Simulation summary

zincite (zinc oxide), Al dopant on a Zn site, defect charge +1, point group C3v by PBEsol at r²SCAN's lattice => mean Al–O distance (defect Al to 4 O neighbours) 1.803 Å